Simulation summary

Task: estimate the DFT-PBEsol result for the (11-20) surface of SrRuFeO6 in P312 (7.6 Å film) (remark: doubtful).
Answer: surface energy 0.79 J m⁻²

Task: estimate the DFT (r2SCAN) result for an antimony-on-zinc substitution (SbZn) (site 4 of 5) in CdZn5Te6 in P3m1 (1 out of 15) (remark: doubtful: two programs disagree under PBEsol).
Answer: total spin magnetic moment of the cell 1 Bohr magnetons

Q: What does DFT-PBEsol give for a (010) thin film of BaZnP (roughly 12 angstroms thick, using the ordered phase's crystallographic axes, outermost zinc atoms replaced by copper)?
A: The E_vac − E_VBM is 2.79 eV.

Q: What does DFT (r2SCAN) give for a neutral Sc vacancy in Y2ScAu2 in P4/mbm (30-atom cell, from the pure elements)?
A: The formation energy E_f is 1.21 eV.